With r2SCAN, we obtain for KAcFeH6 (P3m1) a lowest optical phonon frequency at Γ (imaginary shown as negative) of 124.5 cm⁻¹.

With PBEsol, we obtain for TaAuGa2 (P4/mmm, #123) a lowest optical phonon frequency at Γ (imaginary shown as negative) of 61.93 cm⁻¹.

With PBEsol, we obtain for Pt2Zn (P6_3/mmc, #194) a lowest optical phonon frequency at Γ (imaginary shown as negative) of -57.03 cm⁻¹.

With PET-OMat-S (machine-learned potential), we obtain for Ni3Pt5Si4 (C2, #5) a lowest optical phonon frequency at Γ (imaginary shown as negative) of 84.30 cm⁻¹.

With PET-OMAD-S (machine-learned potential), we obtain for HfTa3Si2C6 (P3m1, #156) a lowest optical phonon frequency at Γ (imaginary shown as negative) of 42.04 cm⁻¹.

With PBEsol, we obtain for Li2MgSnTe4 (I-4, #82) a lowest optical phonon frequency at Γ (imaginary shown as negative) of 35.67 cm⁻¹.

With MACE-MPA-0 (machine-learned potential), we obtain for Ta3PdSi3 (C2/m) a lowest optical phonon frequency at Γ (imaginary shown as negative) of 64.93 cm⁻¹.

Calculations on Zn2GaAl (C2/m, #12) with PBEsol yield a lowest optical phonon frequency at Γ (imaginary shown as negative) of 72.74 cm⁻¹.

Calculations on C18H4F4N4Se4 (P-1, #2) with rVV10 yield a lowest optical phonon frequency at Γ (imaginary shown as negative) of 32.45 cm⁻¹.

With PET-MAD-S 1.6+D3(BJ) (machine-learned potential), we obtain for ZrNAt (Pmmn, #59) a lowest optical phonon frequency at Γ (imaginary shown as negative) of 29.21 cm⁻¹.

Calculations on Cr2FePt9 (P4/mmm, #123) with PET-OMat-S (machine-learned potential) yield a lowest optical phonon frequency at Γ (imaginary shown as negative) of 58.40 cm⁻¹.

With PET-OMat-S (machine-learned potential), we obtain for H4MnNBr3 (P6_3, #173) (remark: not the ground state) a lowest optical phonon frequency at Γ (imaginary shown as negative) of 49.23 cm⁻¹.

With PBEsol, we obtain for In5BAs6 (Pm, #6) a lowest optical phonon frequency at Γ (imaginary shown as negative) of 31.26 cm⁻¹, a R at 589 nm of 39.66 %, a n at 589 nm of 3.920, an extinction coefficient at 589 nm of 1.335, a n at 193 nm of 1.024 and an extinction coefficient at 193 nm of 2.391.

With MACE-MPA-0 (machine-learned potential), we obtain for Sr2CuSb2O8 (C2/m, #12) a lowest optical phonon frequency at Γ (imaginary shown as negative) of -82.52 cm⁻¹.

With PBEsol, we obtain for Na2Li4UO6 (P-3m1) a lowest optical phonon frequency at Γ (imaginary shown as negative) of -177.2 cm⁻¹, a mean high-frequency relative permittivity of 3.119, a n∞ (orientational average) of 1.766 and a ne − no of -0.062.

With PET-OMAD-S (machine-learned potential), we obtain for Al4BP5 (R3m, #160) a lowest optical phonon frequency at Γ (imaginary shown as negative) of 70.29 cm⁻¹.

With MACE-MPA-0 (machine-learned potential), we obtain for NiPd2Sn4 (Cm) a lowest optical phonon frequency at Γ (imaginary shown as negative) of 69.22 cm⁻¹.

Calculations on cinnabar-type mercury(II) selenide (at 0.5 GPa) with r²SCAN+D3(BJ) yield a lowest optical phonon frequency at Γ (imaginary shown as negative) of 30.06 cm⁻¹.

Calculations on Ba2Cu2PBiO (Cm, #8) with SevenNet-0 (machine-learned potential) yield a lowest optical phonon frequency at Γ (imaginary shown as negative) of 45.45 cm⁻¹.

Calculations on Cd2Hg2SSe3 (P3m1, #156) with Stillinger-Weber (force field) yield a lowest optical phonon frequency at Γ (imaginary shown as negative) of 37.27 cm⁻¹.

With PBEsol, we obtain for Nb10PdPt (C2/m) a lowest optical phonon frequency at Γ (imaginary shown as negative) of -44.22 cm⁻¹.

Calculations on In3Ga5N7Sb (Pm, #6) with PET-OMat-S (machine-learned potential) yield a lowest optical phonon frequency at Γ (imaginary shown as negative) of 22.31 cm⁻¹.

Calculations on UPb (P4/mmm, #123) with PET-OMat-S (machine-learned potential) (remark: doubtful: it relaxed to a cell whose proportions differ from the given one's by over 8%) yield a lowest optical phonon frequency at Γ (imaginary shown as negative) of 67.22 cm⁻¹.

With SevenNet-l3i5 (machine-learned potential), we obtain for MoCr3Al2C2 (P3m1, #156) a lowest optical phonon frequency at Γ (imaginary shown as negative) of 63.90 cm⁻¹.